[HSE06] beta-silicon nitride, Rh(Si) center, charge 0, spin 1/2, about Cs symmetry, nucleus: Si with 4 N at 1.71 to 1.72 Å, 3.11 Å from the atom with the most spin: atomic spin population (Voronoi partitioning) = 0.006 electrons, PAW-sphere s spin population of the atom = 0.001 electrons, atomic p spin population ρp (PAW sphere) = 0.003 electrons, d-projected spin magnetization within the atom's PAW sphere = 0.002 electrons
[r²SCAN on HSE06 geometries] germanium (Ge), Co(Ge) center, at the measured lattice, charge -2, spin 3/2, about Td symmetry, nucleus: Ge with 4 Ge at 2.44 to 2.46 Å, 3.97 Å from the atom with the most spin, mean of 12 alike: atomic spin population (Voronoi partitioning) = 0.019 electrons
[PBEsol on HSE06 geometries] gallium arsenide (GaAs), H(i)–Mg(Ga) center, charge -1, spin 1/2, about Cs symmetry, nucleus: Ga with 4 As at 2.44 to 2.46 Å, 7.95 Å from the atom with the most spin (remark: this charge is never the stable one; not fully relaxed): atomic spin population (Voronoi partitioning) = 0.030 electrons
[PBEsol on HSE06 geometries] monoclinic ZrO2 (P21/c), Cl on O's site next to interstitial F, charge -1, spin 1/2, on the O site with 3 Zr at a mean 2.09 Å, about C1 symmetry, nucleus: Zr with 6 O at 2.12 to 2.30 Å and 1 Cl at 2.48 Å, with the most spin: atomic spin population (Voronoi partitioning) = 0.319 electrons
[r²SCAN on HSE06 geometries] cubic yttrium oxide, Al(Y) center, charge +2, spin 1, on the Y site with 6 O at a mean 2.28 Å, about C2 symmetry, nucleus: Y with 6 O at 2.22 to 2.48 Å, 2.34 Å from the atom with the most spin, mean of 2 alike: atomic spin population (Voronoi partitioning) = -0.007 electrons
[r²SCAN on HSE06 geometries] rutile germanium dioxide, Tc(Ge) center, charge +1, spin 1, about C2h symmetry, nucleus: Tc with 6 O at 1.91 to 1.94 Å, part of the defect and with the most spin (remark: the ground state is unsure): atomic spin population (Voronoi partitioning) = 1.541 electrons
[PBEsol on HSE06 geometries] 3C-silicon carbide (No. 216), H(i)–C(Si) center, 3C polytype, charge 0, spin 1/2, about C3v symmetry, nucleus: Si with 4 C at 1.87 to 1.95 Å, 3.06 Å from the atom with the most spin, mean of 6 alike: atomic spin population (Voronoi partitioning) = 0.016 electrons
[DD-PBE0 on HSE06 geometries] silicon (Si), Se(Si)–S(Si) center, charge +1, spin 1/2, about C3v symmetry, nucleus: Si with 4 Si at 2.35 to 2.37 Å, 5.9 Å from the atom with the most spin, mean of 6 alike (remark: probably depends on the cell's size; sensitive to the k-mesh): atomic spin population (Voronoi partitioning) = 0.007 electrons
[HSE06] disilicon dinitride oxide (Si2N2O) (No. 36), Ni(Si) center, charge 0, spin 2, about C1 symmetry, nucleus: Si with 1 O at 1.61 Å and 3 N at 1.71 to 1.75 Å, 3.09 Å from the atom with the most spin: atomic spin population (Voronoi partitioning) = 0.005 electrons, PAW-sphere s spin population of the atom = -0.003 electrons, atomic p spin population ρp (PAW sphere) = -0.006 electrons, d-projected spin magnetization within the atom's PAW sphere = 0.005 electrons
[PBEsol on HSE06 geometries] baddeleyite-type hafnium oxide, Ag(Hf) center, charge +2, spin 1/2, about C1 symmetry, nucleus: Ag with 6 O at 1.95 to 2.10 Å, part of the defect, 2.84 Å from the atom with the most spin: atomic spin population (Voronoi partitioning) = -0.003 electrons
[r²SCAN on HSE06 geometries] magnesium oxide (MgO), V(O)–Sc(Mg) center, charge 0, spin 1/2, about C2v symmetry, nucleus: Sc with 5 O at 2.13 to 2.25 Å, part of the defect and with the most spin: atomic spin population (Voronoi partitioning) = 0.651 electrons
[DD-PBE0 on HSE06 geometries] anatase (titanium dioxide), Ni(Ti) center, charge -2, spin 1, about D2d symmetry, nucleus: Ni with 6 O at 2.01 to 2.09 Å, part of the defect and with the most spin: atomic spin population (Voronoi partitioning) = 1.692 electrons
[DD-PBE0 on HSE06 geometries] α-Al2O3 (R-3c), Mn on Al's site, charge +1, spin 3/2, about C3 symmetry, nucleus: Al with 6 O at 1.85 to 1.96 Å, 3.28 Å from the atom with the most spin, mean of 3 alike: atomic spin population (Voronoi partitioning) = 0.002 electrons
[r²SCAN on HSE06 geometries] gallium phosphide (GaP), Ti(Ga) center, charge 0, spin 1/2, about D2 symmetry, nucleus: P with 3 Ga at 2.35 to 2.37 Å and 1 Ti at 2.42 Å, 2.42 Å from the atom with the most spin, mean of 4 alike: atomic spin population (Voronoi partitioning) = -0.001 electrons
[r²SCAN on HSE06 geometries] ordered Hf0.5Zr0.5O2 (No. 7), Y(Zr)–F(O) center, polar orthorhombic phase, Hf and Zr in alternate (001) planes, charge -1, spin 1/2, on the O site with 1 Hf and 2 Zr at a mean 2.11 Å, about C1 symmetry, nucleus: Hf with 7 O at 2.05 to 2.25 Å, 3.24 Å from the atom with the most spin (remark: this charge is never the stable one): atomic spin population (Voronoi partitioning) = 0.071 electrons
[DD-PBE0 on HSE06 geometries] β-Ga2O3 (C2/m), Se on O's site, charge +3, spin 1/2, on the O site with 3 Ga at a mean 1.91 Å, about C1 symmetry, nucleus: Ga with 4 O at 1.81 to 1.89 Å, 3.1 Å from the atom with the most spin (remark: this charge is never the stable one): atomic spin population (Voronoi partitioning) = -0.002 electrons
[r²SCAN on HSE06 geometries] hexagonal lanthanum oxide, Bi(La) center, charge +1, spin 1/2, about C3v symmetry, nucleus: La with 7 O at 2.37 to 2.77 Å, 4.67 Å from the atom with the most spin, mean of 3 alike (remark: this charge is never the stable one): atomic spin population (Voronoi partitioning) = 0.001 electrons
[r²SCAN on HSE06 geometries] indium phosphide (InP), Fe(In) center, charge -1, spin 2, about D2d symmetry, nucleus: P with 4 In at 2.56 to 2.57 Å, 6.42 Å from the atom with the most spin, mean of 8 alike: atomic spin population (Voronoi partitioning) = 0.007 electrons
[PBEsol on HSE06 geometries] zircon-type hafnium silicate, Si(Hf)–Si(Hf) center, charge +1, spin 1/2, about C1 symmetry, nucleus: Hf with 8 O at 2.11 to 2.28 Å, 4.55 Å from the atom with the most spin: atomic spin population (Voronoi partitioning) = -0.001 electrons
[r²SCAN on HSE06 geometries] cubic diamond (carbon), Be(C)–Al(C) center, charge 0, spin 1/2, about Cs symmetry, nucleus: C with 4 C at 1.50 to 1.55 Å, 1.5 Å from the atom with the most spin: atomic spin population (Voronoi partitioning) = 0.000 electrons
[r²SCAN on HSE06 geometries] alpha-quartz silica, Tc(Si) center, charge -1, spin 2, about C2 symmetry, nucleus: Si with 4 O at 1.58 to 1.63 Å, 3.19 Å from the atom with the most spin, mean of 2 alike: atomic spin population (Voronoi partitioning) = 0.012 electrons
[DD-PBE0 on HSE06 geometries] zinc-blende Si0.5Ge0.5, Zn(Si) center, an ordered alloy, charge 0, spin 1, about C3v symmetry, nucleus: Ge with 1 Zn at 2.37 Å and 3 Si at 2.39 Å, 3.99 Å from the atom with the most spin (remark: probably depends on the cell's size): atomic spin population (Voronoi partitioning) = 0.015 electrons